DFT results

Crystal & System & Method & Remark & Result \\
\hline
Cp adsorbed on Si/Ti-terminated Ti5Si3(0001) & - & rev-vdW-DF2 & the program warned about an electronic state & minimum adsorbate–surface C–Ti distance 2.33 Å; longest C-C bond length in the adsorbate 1.44 Å \\
RuCp2 adsorbed on fluorinated anatase TiO2(001), with 4.7 terminal F per nm² & coverage 0.78 per nm², intact & r²SCAN+rVV10 & the real surface's reconstruction is left out & shortest C-Ti bond length between adsorbate and surface 2.53 Å; largest Δd(C-C) on adsorption 0.032 Å; largest Δd(Ru-C) on adsorption -0.028 Å \\
CH$_{3}$ on Al-terminated γ-TiAl(110) with 19.0 Ti nm⁻² preadsorbed & in-plane cell area 1.37 nm² & rev-vdW-DF2 & the surface itself rearranges; the layer rearranges into a lower form than its reference & minimum adsorbate–surface C–Ti distance 2.32 Å; d$_{max}$(C-H) within the adsorbate 1.12 Å \\